Simulation summary

DD-r2SCAN run on 3C-SiC [F-43m], vacancy–phosphorus complex (V_C–P_Si), lowest-energy structure taken separately for each charge (remark: not checked against measurements) finished: lowest eigenvalue of the elastic dipole tensor in charge state +2, with the Fermi level at the VBM (positive for lattice expansion) = -7.1 eV, median eigenvalue of P_ij for q = +2 and E_F = E_v (positive = lattice expansion) = -7.1 eV, maximum principal elastic dipole, charge +2, E_F − E_VBM = 0 (positive for expansion) = 7.6 eV